First-principles data

- amorphous oxide of Ga and Zn in the atomic ratio 2:1, Ga atom (with a share of the trapped electrons; neighbours O at 1.91, 1.93 and 1.94 Å; nearest metal Ga at 2.65 Å; 1.49 Å from the defect) at an O vacancy (charge 0; the missing O was bonded to 2 Ga and 1 Zn; nearest metals Ga at 1.4 Å, Ga at 1.5 Å, Zn at 2.1 Å, Zn at 3.1 Å and Ga at 3.1 Å): LAK ΔSCF on r²SCAN geometries (remark: not checked against measurements; a learned potential made the glass) ΔBE(Ga 2p) relative to the Ga mean in the defect-free film -0.03 eV
- amorphous oxide of In and Ga in the atomic ratio 1:5, Ga atom (with a share of the trapped electrons; neighbours O at 1.86, 1.95 and 1.97 Å; nearest metal In at 2.62 Å; 1.04 Å from the defect) at an O vacancy (charge 0; the missing O was bonded to 2 In and 2 Ga; nearest metals Ga at 1.0 Å, Ga at 2.2 Å, In at 2.2 Å, In at 2.8 Å and Ga at 3.2 Å): r²SCAN ΔSCF (remark: not checked against measurements; a learned potential made the glass) ΔBE(Ga 2p) relative to the Ga mean in the defect-free film -0.23 eV
- amorphous In-Ga-Zn oxide (In:Ga:Zn = 1:4:1), Ga atom (with a share of the trapped electrons; neighbours O at 1.92, 1.93, 2.11 and 2.11 Å; nearest metal Ga at 2.48 Å; 2.54 Å from the defect) at an O vacancy holding one H (charge -1; as H on metal; the missing O was bonded to 1 In and 3 Ga; nearest metals Ga at 1.8 Å, Ga at 2.0 Å, In at 2.5 Å, Ga at 2.5 Å and Ga at 3.1 Å): r²SCAN ΔSCF (remark: not checked against measurements; a learned potential made the glass; metals trap two of the electrons, and in HSE06 such forms are almost never as stable as charge +1; without the cell's charged background, about 0.2 eV higher per unit of positive charge) ΔBE(Ga 2p) relative to the Ga mean in the defect-free film -0.67 eV
- amorphous oxide of Ga and Zn in the atomic ratio 5:1, Ga atom (neighbours O at 1.83, 1.84 and 1.93 Å; H at 1.55 Å; nearest metal Zn at 2.97 Å; 1.55 Å from the defect) at an O vacancy holding one H (charge -1; as H on metal; the missing O was bonded to 3 Ga; nearest metals Ga at 1.6 Å, Ga at 2.1 Å, Ga at 2.2 Å, Zn at 3.2 Å and Ga at 3.6 Å): r²SCAN ΔSCF (remark: not checked against measurements; a learned potential made the glass; metals trap two of the electrons; without the cell's charged background, about 0.2 eV higher per unit of positive charge) ΔBE(Ga 2p) relative to the Ga mean in the defect-free film -0.46 eV
- amorphous Ga2O3 (a-Ga2O3), Ga atom (neighbours O at 1.82, 1.82, 1.85, 2.10 and 2.19 Å; nearest metal Ga at 2.94 Å; 2.52 Å from the defect) at interstitial H (charge +1; as a hydroxyl; nearest metals Ga at 2.5 Å, Ga at 2.5 Å, Ga at 2.6 Å, Ga at 2.8 Å and Ga at 2.8 Å): r²SCAN ΔSCF (remark: not checked against measurements; a learned potential made the glass; without the cell's charged background, about 0.2 eV higher per unit of positive charge) ΔBE(Ga 2p) relative to the Ga mean in the defect-free film 0.11 eV